SevenNet-0 (machine-learned potential) predicts that tetragonal GaAlAu₁₀Mg₂ (space group P-4m2) has an enthalpy of formation of -0.29 eV/atom.
DFT-PBEsol predicts that NiGeF4 (space group Pmn21) has a V/N of 13.3 A^3/atom.
RS-DDH predicts that tetragonal CuSrSeF (space group P4/nmm) (+0.75% (001) biaxial strain) has a threshold energy for strong absorption (10 per micrometer) of 3.568 eV, a reflectivity at 589 nm of 16.94 %, a RI at 589 nm of 2.399, an extinction coefficient κ (λ = 589 nm) of 0.000, a RI at 193 nm of 2.157 and an extinction coefficient κ (λ = 193 nm) of 1.212.
r2SCAN+SOC predicts that tetragonal W₃Si₂ (space group P4/mbm) (-2% (001) biaxial strain) (remark: doubtful) has an E(ε) − E(0) of 12.82 meV/atom.
hybrid DFT (HSE06) gives monoclinic Zn₂CaCs₂S₄ (space group C2/m) (+2% uniaxial strain parallel to [010]) a longest Zn–neighbour distance in the first coordination sphere of 2.457 Å and an average strain perpendicular to the loading direction of -0.459 %.
DFT (r2SCAN) gives rhombohedral Ag₆SeO₆ (space group R-3) (-2% (11-20) biaxial strain) an E(ε) − E(0) of 2.927 meV/atom and a mean biaxial stress (tension positive) of -1.617 GPa.
DFT (r2SCAN) gives tetragonal WTa₂Ge₂ (space group P4/mbm) a calculated density of 14.30 g/cc, a ⟨d_NN⟩ of 2.595 Å, a lattice constant a of 6.685 Å, a c of 3.591 Å and an average distance from the Ta site to its 6 nearest neighbors of 2.668 Å.
DFT (r2SCAN) gives orthorhombic BiScLa₃Sb₃ (space group Amm2) an enthalpy of formation of -1.33 eV/atom.
DFT (LDA) gives tetragonal RhCo₄ (space group I4/m) (at p = 16 GPa) a density of states N(E) averaged over approximately E_F ± 0.2 eV of 1.749 states/eV per atom, a spin polarisation near the Fermi level of 13.65 % and a maximum atom-resolved spin moment of 0.667 Bohr magnetons.
MACE-MPA-0 (machine-learned potential) gives Ba2CuAuAs2 (space group C2/m) (+2.25% shear strain between [010] and [100]) an E(ε) − E(0) of 1.299 meV/atom and a shear stress of 0.685 GPa.
DFT (r2SCAN) predicts that rhombohedral Li₂SiSeO₆ (space group R3) has an effective mass of electrons of 0.92 m₀.
B3LYP predicts that tetragonal Sr₂OTe (space group P4/nmm) (at p = 8 GPa) has a threshold energy for strong absorption (10 per micrometer) of 4.279 eV, a reflectivity at 589 nm of 14.69 %, a RI at 589 nm of 2.243, an extinction coefficient κ (λ = 589 nm) of 0.000, a RI at 193 nm of 2.487 and an extinction coefficient κ (λ = 193 nm) of 1.266.
DFT (r2SCAN) predicts that trigonal BiInAu₃Ni (space group P3m1) has a density of states N(E) averaged over approximately E_F ± 0.2 eV of 0.365 states/eV per atom.
DFT-PBEsol predicts that cubic ZnNi₄U (space group F-43m) ((001) biaxial strain, ε_∥ = +2.4%, ε_⊥ = 0) has a reflectivity at 589 nm of 59.41 %, a RI at 589 nm of 3.567, an extinction coefficient κ (λ = 589 nm) of 3.780, a RI at 193 nm of 1.186 and an extinction coefficient κ (λ = 193 nm) of 2.468.
DFT (r2SCAN) predicts that cubic AlFe₄Co₈Si₃ (space group Pm-3m) has a computed E_g of 0.00 eV.
DFT-PBEsol gives tetragonal FeCuCaGe₂ (space group I-4m2) (+1.2% (001) biaxial strain) (remark: not the ground state) a lattice strain Δd/d_0 of the (001) planes of -1.158 %.
PBEsol+SOC predicts that tetragonal ordered Cd₀.₅Zn₀.₅Te (space group P-4m2) has an effective mass of electrons of 0.04 m₀.
DFT-PBEsol predicts that tetragonal InBiCu₂Se₄ (space group I-42m) has a hole eff. mass (directional harmonic avg.) of 1.338 m₀ and a median of the optical transition energies of 2.696 eV.
vdW-DF-C09 predicts that cubic manganese monosilicide (space group P2₁3) (in the unit cell of WSi) has a density of states N(E) averaged over approximately E_F ± 0.2 eV of 0.482 states/eV per atom, a spin polarisation near the Fermi level of -34.45 % and a maximum atom-resolved spin moment of 2.219 Bohr magnetons. Measurements on unstrained MnSi (B20, P213) find an ordered moment of 0.4 μB (for Mn, approximate, helical ordered state).
DFT (r2SCAN) gives orthorhombic AlV₅C₂ (space group Immm) a V/N of 11.4 A^3/atom.
SevenNet-l3i5 (machine-learned potential) predicts that orthorhombic Au₂Cu₃Pd₃ (space group Cmmm) (+1% (001) biaxial strain) has an E(ε) − E(0) of 1.104 meV/atom and a mean biaxial stress (tension positive) of 1.155 GPa.
GFN1-xTB (tight binding) predicts that ZrSi3C4 (space group Amm2) has a Debye temperature from elastic constants of 621.4 K.
MACE-MPA-0 (machine-learned potential) gives rhombohedral Ni₃Co₃Fe (space group R3m) a stiffness matrix element C44 of 78.99 GPa, a polycrystalline Poisson's ratio ν (Hill average) of 0.295, a longitudinal acoustic velocity (polycrystalline average) of 5.997 km s⁻¹, a polycrystalline transverse sound velocity of 3.233 km s⁻¹ and a Debye temperature from elastic constants of 481.5 K.
AM05 gives rhombohedral ordered PbS₀.₂Te₀.₈ (space group R-3m) a V/N of 32.1 A^3/atom.